* Li2FeV(PO4)2(OH)2 in #2: r2SCAN+U 3p-projected electron count per P site in the occupied bands 1.0, VBM-referenced center of mass of the occupied P 3p partial DOS -6.60 eV, 2p-projected electron count per O site in the occupied bands 5.1, VBM-referenced center of mass of the occupied O 2p partial DOS -4.39 eV
* Sc2Co5CuB2 in #127: r2SCAN 2p-projected electron count per B site in the occupied bands 2.8, B 2p-band center vs. EF (occupied states) -3.86 eV
* Tm2Mn12P7 in P-6: r2SCAN 5d-projected electron count per Tm site in the occupied bands 2.4, 3d-projected electron count per Mn site in the occupied bands 5.8, Mn 3d-band center vs. EF (occupied states) -2.74 eV, 3p-projected electron count per P site in the occupied bands 4.0, P 3p-band center vs. EF (occupied states) -4.85 eV
* Mg3Ni2IrIn3 in #189: r2SCAN 5p-projected electron count per In site in the occupied bands 2.7, In 5p-band center vs. EF (occupied states) -3.29 eV
* PtCuGa in P3m1: r2SCAN 5d-projected electron count per Pt site in the occupied bands 9.0, Pt 5d-band center vs. EF (occupied states) -3.85 eV, 3d-projected electron count per Cu site in the occupied bands 9.7, Cu 3d-band center vs. EF (occupied states) -3.14 eV, 4s-projected electron count per Ga site in the occupied bands 1.2, Ga 4s-band center vs. EF (occupied states) -7.50 eV
* Y2ScPtGa3Ge2 in #38: r2SCAN 4d-projected electron count per Y site in the occupied bands 2.2, Y 4d-band center vs. EF (occupied states) -3.00 eV, 3d-projected electron count per Sc site in the occupied bands 1.8, Sc 3d-band center vs. EF (occupied states) -2.36 eV, 5d-projected electron count per Pt site in the occupied bands 8.9, Pt 5d-band center vs. EF (occupied states) -4.34 eV
* Y4GaCSb in #63: r2SCAN 4d-projected electron count per Y site in the occupied bands 1.9, 4s-projected electron count per Ga site in the occupied bands 1.3, Ga 4s-band center vs. EF (occupied states) -6.04 eV, 4p-projected electron count per Ga site in the occupied bands 2.7, Ga 4p-band center vs. EF (occupied states) -1.25 eV, 2p-projected electron count per C site in the occupied bands 3.3
* ZrTi2Ni4Sb4 in #121: r2SCAN 4d-projected electron count per Zr site in the occupied bands 3.2, VBM-referenced center of mass of the occupied Zr 4d partial DOS -2.24 eV, 3d-projected electron count per Ti site in the occupied bands 2.9, VBM-referenced center of mass of the occupied Ti 3d partial DOS -1.72 eV, 3d-projected electron count per Ni site in the occupied bands 8.9, VBM-referenced center of mass of the occupied Ni 3d partial DOS -1.97 eV
* Y6MnAl2 in P-62m: r2SCAN 4d-projected electron count per Y site in the occupied bands 2.0, Y 4d-band center vs. EF (occupied states) -1.26 eV, 3d-projected electron count per Mn site in the occupied bands 5.5, Mn 3d-band center vs. EF (occupied states) -3.38 eV, 3p-projected electron count per Al site in the occupied bands 2.5, Al 3p-band center vs. EF (occupied states) -1.38 eV
* MnNi3Zn4 in #71: r2SCAN 3d-projected electron count per Mn site in the occupied bands 5.7, Mn 3d-band center vs. EF (occupied states) -2.96 eV, 3d-projected electron count per Ni site in the occupied bands 9.0, Ni 3d-band center vs. EF (occupied states) -1.88 eV, 3d-projected electron count per Zn site in the occupied bands 10, Zn 3d-band center vs. EF (occupied states) -7.66 eV
* FePt5As in P4/mmm: r2SCAN 4p-projected electron count per As site in the occupied bands 3.5, As 4p-band center vs. EF (occupied states) -5.79 eV
* In7Ga4 in #187: r2SCAN 4p-projected electron count per Ga site in the occupied bands 2.0, Ga 4p-band center vs. EF (occupied states) -3.55 eV
* LaYSc in #156: r2SCAN 3d-projected electron count per Sc site in the occupied bands 1.7, Sc 3d-band center vs. EF (occupied states) -0.70 eV
* Y2Zn2Ga3 in #63: r2SCAN 4p-projected electron count per Ga site in the occupied bands 2.8, Ga 4p-band center vs. EF (occupied states) -2.62 eV
* ThTcAsN in P4/nmm: r2SCAN 6d-projected electron count per Th site in the occupied bands 1.9, Th 6d-band center vs. EF (occupied states) -3.47 eV, 5f-projected electron count per Th site in the occupied bands 0.7, Th 5f-band center vs. EF (occupied states) -2.24 eV, 4d-projected electron count per Tc site in the occupied bands 6.2, Tc 4d-band center vs. EF (occupied states) -2.33 eV
* BaSi2O5 in Pnma: r2SCAN 5p-projected electron count per Ba site in the occupied bands 5.9, VBM-referenced center of mass of the occupied Ba 5p partial DOS -9.83 eV, 3p-projected electron count per Si site in the occupied bands 0.9, VBM-referenced center of mass of the occupied Si 3p partial DOS -4.47 eV, 2p-projected electron count per O site in the occupied bands 5.2, VBM-referenced center of mass of the occupied O 2p partial DOS -2.46 eV
* La3SbO7 in #2: r2SCAN 5p-projected electron count per Sb site in the occupied bands 1.1, VBM-referenced center of mass of the occupied Sb 5p partial DOS -3.97 eV, 2p-projected electron count per O site in the occupied bands 4.9, VBM-referenced center of mass of the occupied O 2p partial DOS -1.53 eV
* Ba3Zn3Ga in #12: r2SCAN 4p-projected electron count per Ga site in the occupied bands 3.5, Ga 4p-band center vs. EF (occupied states) -1.74 eV
* NiPdAs in #129: r2SCAN 4p-projected electron count per As site in the occupied bands 3.6, As 4p-band center vs. EF (occupied states) -5.28 eV
* Mg2Ga2Se2S3 in #164: r2SCAN+rVV10 4s-projected electron count per Ga site in the occupied bands 1.0, VBM-referenced center of mass of the occupied Ga 4s partial DOS -7.42 eV, 4p-projected electron count per Ga site in the occupied bands 1.7, 4p-projected electron count per Se site in the occupied bands 4.4, VBM-referenced center of mass of the occupied Se 4p partial DOS -2.84 eV, 3p-projected electron count per S site in the occupied bands 5.2
* YAgSnSe3 in #63: r2SCAN 4d-projected electron count per Ag site in the occupied bands 9.7, VBM-referenced center of mass of the occupied Ag 4d partial DOS -4.20 eV, 4d-projected electron count per Y site in the occupied bands 1.8, 5s-projected electron count per Sn site in the occupied bands 1.9, VBM-referenced center of mass of the occupied Sn 5s partial DOS -5.91 eV, 5p-projected electron count per Sn site in the occupied bands 1.5
* BaSr2CoF8 in #10: r2SCAN+U 5p-projected electron count per Ba site in the occupied bands 5.9, VBM-referenced center of mass of the occupied Ba 5p partial DOS -9.98 eV, 3d-projected electron count per Co site in the occupied bands 7.1, VBM-referenced center of mass of the occupied Co 3d partial DOS -1.97 eV, 2p-projected electron count per F site in the occupied bands 5.8, VBM-referenced center of mass of the occupied F 2p partial DOS -2.77 eV
* CaLaPtGa in Amm2: r2SCAN 5d-projected electron count per La site in the occupied bands 2.2, La 5d-band center vs. EF (occupied states) -2.26 eV, 4f-projected electron count per La site in the occupied bands 0.2, La 4f-band center vs. EF (occupied states) -1.92 eV, 5d-projected electron count per Pt site in the occupied bands 9.0, Pt 5d-band center vs. EF (occupied states) -3.41 eV
* Y6GaTe3Se2 in #12: r2SCAN+rVV10 4d-projected electron count per Y site in the occupied bands 2.1, Y 4d-band center vs. EF (occupied states) -3.21 eV, 4s-projected electron count per Ga site in the occupied bands 1.2, Ga 4s-band center vs. EF (occupied states) -6.41 eV, 4p-projected electron count per Ga site in the occupied bands 2.6, Ga 4p-band center vs. EF (occupied states) -1.51 eV
* layered double perovskite Cs4CdSb2Cl12: r2SCAN+rVV10 5p-projected electron count per Sb site in the occupied bands 2.0, 3p-projected electron count per Cl site in the occupied bands 5.6, VBM-referenced center of mass of the occupied Cl 3p partial DOS -2.45 eV
* Sc2Co3Al in P63/mmc: r2SCAN 3d-projected electron count per Sc site in the occupied bands 1.9, Sc 3d-band center vs. EF (occupied states) -2.04 eV, 3d-projected electron count per Co site in the occupied bands 7.8, Co 3d-band center vs. EF (occupied states) -2.61 eV, 3p-projected electron count per Al site in the occupied bands 2.8, Al 3p-band center vs. EF (occupied states) -2.94 eV
* BiMn(AsO4)2 in #119: r2SCAN+U 4s-projected electron count per As site in the occupied bands 0.5, As 4s-band center vs. EF (occupied states) -8.95 eV, 4p-projected electron count per As site in the occupied bands 1.2, As 4p-band center vs. EF (occupied states) -5.17 eV, 2p-projected electron count per O site in the occupied bands 5.0, O 2p-band center vs. EF (occupied states) -3.01 eV
* WPt6Cu in #123: r2SCAN 5d-projected electron count per W site in the occupied bands 4.8, W 5d-band center vs. EF (occupied states) -4.08 eV, 5d-projected electron count per Pt site in the occupied bands 8.9, Pt 5d-band center vs. EF (occupied states) -3.82 eV, 3d-projected electron count per Cu site in the occupied bands 9.8, Cu 3d-band center vs. EF (occupied states) -2.03 eV
* C9H21O4P in P63: r2SCAN+rVV10 2p-projected electron count per C site in the occupied bands 3.1, VBM-referenced center of mass of the occupied C 2p partial DOS -4.30 eV, 1s-projected electron count per H site in the occupied bands 0.7, VBM-referenced center of mass of the occupied H 1s partial DOS -4.78 eV, 3p-projected electron count per P site in the occupied bands 1.9, VBM-referenced center of mass of the occupied P 3p partial DOS -4.97 eV
* TiCrP in #189: r2SCAN 3d-projected electron count per Ti site in the occupied bands 3.0, Ti 3d-band center vs. EF (occupied states) -2.41 eV, 3d-projected electron count per Cr site in the occupied bands 5.4, Cr 3d-band center vs. EF (occupied states) -1.85 eV, 3p-projected electron count per P site in the occupied bands 3.7, P 3p-band center vs. EF (occupied states) -4.87 eV
* Rh2IrTe6 in #12: r2SCAN 5p-projected electron count per Te site in the occupied bands 4.0, Te 5p-band center vs. EF (occupied states) -3.99 eV
* Au5Ge2Sb2 in #12: r2SCAN 5s-projected electron count per Sb site in the occupied bands 1.8, Sb 5s-band center vs. EF (occupied states) -9.34 eV, 5p-projected electron count per Sb site in the occupied bands 3.4, Sb 5p-band center vs. EF (occupied states) -3.54 eV